{"formula": "PrPdIn", "sg": "P-62m", "xc": "DFT-r2SCAN", "interband ε2 (0.5 eV)": 50, "interband ε2 (0.75 eV)": 33, "interband ε2 (1 eV)": 28, "interband ε2 (1.25 eV)": 25, "interband ε2 (1.5 eV)": 18, "interband ε2 (2 eV)": 18}
{"formula": "Sr3PdZn", "sg": "P21/m", "xc": "DFT-r2SCAN", "interband ε2 (3 eV)": 4.8, "interband ε2 (5 eV)": 2.2}
{"formula": "RhAu2Zn2", "sg": "Cmmm", "xc": "DFT-r2SCAN", "interband ε2 (0.5 eV)": 41, "interband ε2 (0.75 eV)": 38, "interband ε2 (1 eV)": 40, "interband ε2 (1.25 eV)": 30, "interband ε2 (1.5 eV)": 27, "interband ε2 (2 eV)": 14}
{"formula": "TmNiGe", "sg": "Pnma", "xc": "DFT-r2SCAN", "interband ε2 (3 eV)": 12, "interband ε2 (5 eV)": 9.2}
{"formula": "LaZn10Al2", "sg": "Fmmm", "xc": "DFT-r2SCAN", "interband ε2 (0.5 eV)": 60, "interband ε2 (0.75 eV)": 52, "interband ε2 (1 eV)": 50, "interband ε2 (1.25 eV)": 59, "interband ε2 (1.5 eV)": 59, "interband ε2 (2 eV)": 44}
{"formula": "La2Ni3Si", "sg": "Fmmm", "xc": "DFT-r2SCAN", "interband ε2 (3 eV)": 12, "interband ε2 (5 eV)": 5.6}
{"formula": "ScZrIn", "sg": "P63/mmc", "xc": "DFT-r2SCAN", "interband ε2 (0.5 eV)": 37, "interband ε2 (0.75 eV)": 43, "interband ε2 (1 eV)": 42, "interband ε2 (1.25 eV)": 25, "interband ε2 (1.5 eV)": 23, "interband ε2 (2 eV)": 16}
{"formula": "SrScZn2Ga2", "sg": "P-3m1", "xc": "DFT-r2SCAN", "interband ε2 (0.5 eV)": 22, "interband ε2 (0.75 eV)": 12, "interband ε2 (1 eV)": 14, "interband ε2 (1.25 eV)": 16, "interband ε2 (1.5 eV)": 20, "interband ε2 (2 eV)": 22}
{"formula": "Hf2C", "sg": "R-3m", "xc": "DFT-r2SCAN", "interband ε2 (3 eV)": 8.2, "interband ε2 (5 eV)": 8.0}
{"formula": "Ir3InB2", "sg": "Pmma", "xc": "DFT-r2SCAN", "interband ε2 (3 eV)": 13, "interband ε2 (5 eV)": 12}
{"formula": "YPd6Al", "sg": "P4/mmm", "xc": "DFT-r2SCAN", "interband ε2 (0.5 eV)": 36, "interband ε2 (0.75 eV)": 38, "interband ε2 (1 eV)": 28, "interband ε2 (1.25 eV)": 27, "interband ε2 (1.5 eV)": 24, "interband ε2 (2 eV)": 27}
{"formula": "CaRuGe3", "sg": "I4mm", "xc": "DFT-r2SCAN", "interband ε2 (3 eV)": 12, "interband ε2 (5 eV)": 10}
{"formula": "Sr5Au4Sn", "sg": "P4/mmm", "xc": "DFT-r2SCAN", "interband ε2 (3 eV)": 6.3, "interband ε2 (5 eV)": 4.3}
{"formula": "Cu3Au-type Zr3In", "xc": "DFT-r2SCAN", "interband ε2 (0.5 eV)": 64, "interband ε2 (0.75 eV)": 66, "interband ε2 (1 eV)": 50, "interband ε2 (1.25 eV)": 40, "interband ε2 (1.5 eV)": 30, "interband ε2 (2 eV)": 21}
{"formula": "Ba5Au2N2", "sg": "C2/m", "xc": "r²SCAN+rVV10", "interband ε2 (0.5 eV)": 21, "interband ε2 (0.75 eV)": 15, "interband ε2 (1 eV)": 8.2, "interband ε2 (1.25 eV)": 7.3, "interband ε2 (1.5 eV)": 9.2, "interband ε2 (2 eV)": 8.4}
{"formula": "NbMn4Ga", "sg": "F-43m", "xc": "DFT-r2SCAN", "interband ε2 (3 eV)": 18, "interband ε2 (5 eV)": 10}